PBE+D2 predicts that a sheet of hexagonal GeSb2Te4 (2L) has a CBM depth below vacuum of 4.2 eV.

rev-vdW-DF2 predicts that a sheet of tungsten molybdenum oxide (WMoO6) (space group #31) (1-layer slab) (remark: doubtful) has a CBM depth below vacuum of 7.2 eV.

HSE predicts that a (010) film of cadmium arsenide (CdAs) (slab thickness of about 8 Å) has a CBM depth below vacuum of 3.7 eV.

PBE+D3(BJ) predicts that a sheet of BiSbSeTe2 (space group #6) (2L) (remark: doubtful) has a CBM depth below vacuum of 5.0 eV.